Nb4AuGaC2 (space group P-6m2) | DFT-r2SCAN | minimum niobium–carbon bond distance d_min 2.17 Å | minimum niobium–gallium bond distance d_min 2.83 Å | minimum niobium–gold bond distance d_min 2.90 Å